Computed values

Within HSE06, a Si vacancy near the interface of SiO2 on Si0.5Ge0.5(001) strained to Si (0.9 Å into the Si0.5Ge0.5 from interface 1, at a site bonded to 1 Ge + 2 O + 1 Si) (remark: one site in one model; the defect moves or rebonds away from this site) is found to have a net spin moment (charge state -1) of 1 μB, a shortest distance across the vacancy, O-Si (charge state -1) of 1.63 Å and a largest Hirshfeld spin of one atom, on Si (charge state -1) of 0.25 μB.
Within r²SCAN on HSE06 geometries, the Sc_Hf–Zr_Hf pair in m-HfO2 (charge +1, spin 1, about C1 symmetry, nucleus: O with 1 Zr at 2.04 Å, 1 Hf at 2.07 Å and 1 Sc at 2.16 Å, 2.56 Å from the atom with the most spin) (remark: in a test radical the isotropic part was over 25% off the all-electron value) is found to have an isotropic ¹⁷O hyperfine coupling a of -10.2 MHz and an axial ¹⁷O hyperfine coupling b (A∥ = a + 2b) of -9.85 MHz.
Within HSE06 on r²SCAN geometries, an O atom (bonded to 2 In, 1 Ga and 1 Zn; 3.43 Å from the defect) at an O vacancy (charge +2; the missing O was bonded to 4 In; nearest metals In at 2.3 Å, In at 2.4 Å, In at 2.5 Å, In at 2.6 Å and Ga at 3.5 Å) in amorphous indium gallium zinc oxide with an atomic ratio of In:Ga:Zn = 3:1:2 (remark: such values missed their lab check; a learned potential made the glass) is found to have a quadrupole coupling C_Q of ¹⁷O of 2.61 MHz.
Within r²SCAN+rVV10, bare InP(110) following iodine adsorption, 12.2 × 10¹⁴ cm⁻² I added (1.47 nm² surface cell) (remark: a lower structure may exist; a rebuilt layer, which a real surface needn't reach) is found to have a mean Bader charge (added I bonded to 2 In, with at least one of those over 0.6 Å above it) of -0.42 e and a mean I-In bond length (added I bonded to 2 In, with at least one of those over 0.6 Å above it) of 2.927 Å.